Calculated properties

With r2SCAN+rVV10, we obtain for ordered Ba0.25Ca0.75Se in No. 123 an E(VB) − E(VB−1) of 0.00 eV.